Calculated properties

Q: What does DFT (r2SCAN) give for an O atom (bonded to 2 In, 1 Ga and 1 Zn; 3.28 Å from the defect) at an O vacancy holding one H (charge -1; as H on metal; the missing O was bonded to 1 In and 3 Zn; nearest metals Zn at 1.7 Å, In at 2.0 Å, Zn at 2.3 Å, Zn at 3.1 Å and Zn at 3.2 Å) in a-InGaZnO$_4$ (low density, 4.75 g/cc) (remark: not checked against measurements; a learned potential made the glass; it may ionize in a larger cell; metals trap two of the electrons, and in HSE06 such forms are almost never as stable as charge +1; without the cell's charged background, about 0.2 eV higher per unit of positive charge; with the core hole its sign may differ)?
A: The initial-state oxygen 1s core-electron binding energy minus its mean value in the film without defects is -0.01 eV and the initial-state O 1s core-level binding energy shift relative to the same atom in the defect-free structure is -0.35 eV.

Q: What does HSE06-D3(BJ)//r2SCAN+rVV10 give for the etch step (*O)Si(CH3)3 + H2O(g) → (*O)Si(CH3)2(OH) + CH4(g) (H2O replacing CH3) on α-cristobalite SiO2(101) with 2.4 OSiMe3 and 2.4 OH per nm² (1.63 nm² cell) (remark: not checked against measurements; includes a rearrangement after desorption)?
A: The ΔE$_{des}$ of the gaseous product is -0.10 eV.